First-principles data

partially Cl-substituted Ge(110):H (one H per top Ge atom, 8.8 H nm⁻² exchanged for Cl), removal of one surface atom as GeCl4(g), 1.36 nm² supercell / rev-vdW-DF2//r2SCAN+rVV10 (remark: not checked against measurements; an upper bound) / removal energy (at the easiest site found, with any ligands taken from the surface) 1.09 eV
Si(111) bearing one H per top Si atom, following adsorption of 1.7 HCl per nm², removal of one surface atom as SiCl2(g), 1.15 nm² supercell / HSE06//r2SCAN+rVV10 (remark: not checked against measurements; a rebuilt layer, which a real surface needn't reach; an upper bound) / removal energy (at the easiest site found, with any ligands taken from the surface) 1.56 eV